Computed values

* La2MgZn3Ga4 (P-4m2): r²SCAN width of hyperbolic range 0.00 eV, mean interband ε2 from 800 to 2500 nm 31
* SrPt2B (P6222): r²SCAN width of hyperbolic range 0.00 eV, mean interband ε2 from 800 to 2500 nm 30
* Pd3CuAl4 (P4/mmm): r²SCAN width of hyperbolic range 0.00 eV, mean interband ε2 from 800 to 2500 nm 20
* Mg4In3Bi2 (P-1): r2SCAN+rVV10 width of hyperbolic range 0.00 eV, mean interband ε2 from 800 to 2500 nm 79
* Ca3Ni3Cu (Cmcm): r²SCAN width of hyperbolic range 0.00 eV, mean interband ε2 from 800 to 2500 nm 31
* Ni4PtGa3 (Pmma): r²SCAN width of hyperbolic range 0.00 eV, mean interband ε2 from 800 to 2500 nm 45
* Y2MgNi2 (Cmmm): r²SCAN width of hyperbolic range 0.00 eV, mean interband ε2 from 800 to 2500 nm 36
* La2PtZn3Ge4 (P-4m2): r²SCAN width of hyperbolic range 0.00 eV, mean interband ε2 from 800 to 2500 nm 38
* CaNi4Si2 (I4/mcm): r²SCAN width of hyperbolic range 0.00 eV, mean interband ε2 from 800 to 2500 nm 34
* La6SbP3S2 (C2/m): r2SCAN+rVV10 width of hyperbolic range 0.00 eV, mean interband ε2 from 800 to 2500 nm 1.7
* CaAg4In6 (I-42m): r²SCAN width of hyperbolic range 0.00 eV, mean interband ε2 from 800 to 2500 nm 54
* Y3Sc (Imm2): r²SCAN width of hyperbolic range 0.00 eV, mean interband ε2 from 800 to 2500 nm 26
* Ca2Ni2Ge (Fdd2): r²SCAN width of hyperbolic range 0.00 eV, mean interband ε2 from 800 to 2500 nm 36
* CaRu3B2 (P6/mmm): r²SCAN width of hyperbolic range 0.00 eV, mean interband ε2 from 800 to 2500 nm 41
* Sc4As3Te (P63/mmc): r²SCAN width of hyperbolic range 0.17 eV, mean interband ε2 from 800 to 2500 nm 17
* Y2MgCu3Ga4 (P-4m2): r²SCAN width of hyperbolic range 0.00 eV, mean interband ε2 from 800 to 2500 nm 29
* Sr2La4Sb3N2 (I4/mmm): r2SCAN+rVV10 width of hyperbolic range 0.35 eV, mean interband ε2 from 800 to 2500 nm 2.8
* Y2Rh5Ga4 (Fmmm): r²SCAN width of hyperbolic range 0.00 eV, mean interband ε2 from 800 to 2500 nm 48
* Sc3CuAu2 (P4/mmm): r²SCAN width of hyperbolic range 0.00 eV, mean interband ε2 from 800 to 2500 nm 21
* BiSn3Te4 (R-3m): r2SCAN+rVV10 width of hyperbolic range 0.00 eV, mean interband ε2 from 800 to 2500 nm 46
* Ce2RhN3 (Immm): r²SCAN width of hyperbolic range 0.00 eV, mean interband ε2 from 800 to 2500 nm 21
* Mg8Ag (I4/mmm): r²SCAN width of hyperbolic range 0.00 eV, mean interband ε2 from 800 to 2500 nm 51
* BaCa2Ir (Cmcm): r2SCAN+rVV10 width of hyperbolic range 0.00 eV, mean interband ε2 from 800 to 2500 nm 21
* SrCaSn2 (P4/mmm): r²SCAN width of hyperbolic range 0.09 eV, mean interband ε2 from 800 to 2500 nm 16